DFT results

rev-vdW-DF2//r2SCAN+rVV10 gives the etch step *MoO2F + *F → MoO2F2(g) (the Mo is an adatom, and takes F from the terrace) on Mo(110) with 3.6 F/nm² on the terrace (surface area of 1.12 nm² per cell) (remark: not checked against measurements; the initial surface has a lower form) a reaction energy to the separated products of 4.00 eV, a ΔE to the adsorbed final state, prior to desorption of 0.18 eV and an E$_{rxn}$ to the adsorbed product (lowest-energy configuration found) of -0.07 eV. hybrid DFT (HSE06) gives the O self-interstitial in IGZO (P2/m) (ordered cation arrangement, net magnetization 1 μB (q = +1), 0 μB (q = 0)) (remark: such barriers missed their lab check, and real ones can be far lower) a classical thermal barrier for electron capture from the 1D configuration-coordinate model, starting charge state +1 of 0.09 eV. ωB97M-V//ωB97X-D3(BJ) predicts that gaseous ZrCl2(OAc) (name: (acetato)dichlorozirconium) (remark: not checked against measurements) has an ionization energy (adiabatic) of 6.76 eV. hybrid DFT (HSE06) predicts that a Zn interstitial in 2H-molybdenum diselenide (remark: a lower state may be missing; this method missed its lab check) has a (1+/2+) CTL above the VBM of 0.51 eV, a (1+/2+) CTL below the CBM of 0.90 eV, a (0/1+) CTL above the VBM of 0.81 eV and a (0/1+) CTL below the CBM of 0.60 eV. scalar-relativistic Hartree-Fock gives an isolated pair of neutral C and Kr atoms (lowest electronic state found, relative to the separate atoms) (remark: not checked against measurements) an interaction energy ΔE$_{int}$ at 1.5 Å of 5.875 eV, an interaction energy ΔE$_{int}$ at 1.6 Å of 4.194 eV, an interaction energy ΔE$_{int}$ at 1.8 Å of 2.295 eV, an interaction energy ΔE$_{int}$ at 2 Å of 1.312 eV, an interaction energy ΔE$_{int}$ at 2.2 Å of 0.751 eV and an interaction energy ΔE$_{int}$ at 2.4 Å of 0.422 eV. rev-vdW-DF2 gives Ru(CH3C(CH2)CC(CH2)CH3)(EtCp) adsorbed on Ru(10-11) (remark: some starts fell apart, so it may be short-lived) a nearest-neighbour distance from adsorbate Ru to surface Ru of 2.61 Å, a shortest C-Ru distance (adsorbate C, surface Ru) of 2.07 Å, a shortest H-Ru distance (adsorbate H, surface Ru) of 1.77 Å, a length of the longest C-H bond within the adsorbed species of 1.27 Å, a length of the longest C-C bond within the adsorbed species of 1.52 Å and a length of the longest Ru-C bond within the adsorbed species of 2.35 Å. transition-state theory on HSE06-D3(BJ)//r2SCAN+rVV10 gives the reaction O-H* + HfCp2Cl2 → O-Hf(C5H5)2Cl* + HCl (HfCp2Cl2 = dichlorobis(cyclopentadienyl)hafnium) on amorphous SiO2 with 4.1 OH per nm² (1.45 nm² cell, gas at 10 Pa) (remark: r2SCAN+rVV10 missed its lab check on sticking probabilities; a lower path may exist; one patch of a glass that a learned potential made; the adsorbed and transition states count from slightly different forms of the surface; the slab has a lower form) a k$_{B}$ T² d ln k/dT for the reaction from the adsorbed state at 250 °C of 0.97 eV and a base-10 logarithm of the unimolecular rate constant from the adsorbed state in s⁻¹ at 250 °C of 2.0. PBEsol ΔSCF on r2SCAN+rVV10 geometries predicts that a surface Hf atom (bonded to 6 O, and to N of the adsorbate; 1.7 Å below the adsorbate-free surface's top heavy atom) beside the adsorbed product of the step O-H* + O-Hf(NEtMe)3* → (O)2Hf(NEtMe)2* + HNEtMe (earlier: Hf(NEtMe)4 binds at O-H and loses NEtMe as HNEtMe) on hydroxylated monoclinic HfO2(-111), with 2.3 terminal OH and 2.3 bridging OH per nm² (coverage 0.76 per nm²) (remark: its lab check passed, but had no case like this; its calibration, in a metal, may not carry over; the product may have lower forms; less sure for a transition metal in a compound) has a Hf 4f7/2 core-level binding energy (CLBE, from the surface's pre-adsorption vacuum level, aligned to one measured peak) of 20.96 eV. DFT (LDA) predicts that (Mg, Zr)-codoped w-GaN with Mg on 8.33% and Zr on 8.33% of cation sites (fully relaxed Ga$_{40}$Mg$_{4}$Zr$_{4}$N$_{48}$ supercell, one special quasi-random structure) (remark: not checked against measurements) has a κ$_{⊥}$ (static, perpendicular to c, fixed strain) of 10.40 and a static k value along c at fixed strain of 12.68. ωB97M-V//ωB97X-D3(BJ) predicts that gaseous Ru(acac)(CO)2 (name: (acetylacetonato)dicarbonylruthenium) has a contribution of ruthenium 4d atomic orbitals to the molecular orbital that loses an electron on vertical ionization of 34 %, a contribution of oxygen 2p atomic orbitals to the molecular orbital that loses an electron on vertical ionization of 32 %, a contribution of carbon 2p atomic orbitals to the molecular orbital that loses an electron on vertical ionization of 31 % and an RMS radius of the vertically ionized orbital of 2.2 Å. r2SCAN+rVV10 gives 5-atom tin cluster on the (110) surface of tungsten (lowest-energy flat-lying configuration) a closest Sn···Sn contact within the cluster of 3.00 Å, a min. distance to a surface tungsten atom of 2.75 Å, a Q$_{Bader}$ of the cluster of -0.01 e, a net Hirshfeld spin moment of the cluster of 0.0 μ_B and an energy to detach the cluster from the support with its shape held frozen (positive if bound) of 14.61 eV. harmonic transition-state theory on rev-vdW-DF2 gives SiClF$_{2}$* → SiF$_{2}$* + Cl* on Co/Si-terminated CoSi$_{2}$(110) (remark: this method missed its lab check on barriers; the saddle has no imaginary mode on a rigid slab) a decadic logarithm of the forward rate coefficient in s⁻¹ at 200 °C of 11.1, a decadic logarithm of the forward rate coefficient in s⁻¹ at 300 °C of 11.4, a decadic logarithm of the forward rate coefficient in s⁻¹ at 400 °C of 11.6 and a log₁₀(k_−1/s⁻¹), reverse step, per site with θ = 1 for each reacting adsorbate, T = 300 °C of 12.0.